First-principles data

rev-vdW-DF2 run on the reaction Ti(CH3)(NH3)Cl3* → Ti(CH3)Cl3* + NH3* on N/Ti-terminated TiN(100) (remark: this method missed its lab check; only an estimate, as no saddle converged) finished: forward activation barrier from the adsorbed reactant = 0.74 eV
rev-vdW-DF2 run on the reaction MoO(acac)* → Mo(acac)* + O* on Mo(110), acac: acetylacetonate (remark: this method missed its lab check; the barrier may be far too high, as the path may not begin at the reactant's lowest pose) finished: forward activation barrier from the adsorbed reactant = 1.06 eV